Calculated properties

an O vacancy near the interface of amorphous Y2O3 on amorphous SiO2, 1.3 Å into the amorphous SiO2 from interface 1, at a site bonded to 2 Si + 1 Y
functional: r2SCAN meta-GGA
remark: one site in one model; includes a wider rearrangement of the stack; not converged with the cell's size; the same calculation in HSE06 missed its lab check
+2/0 CTL referenced to the VBM of amorphous Y$_{2}$O$_{3}$: 1.49 eV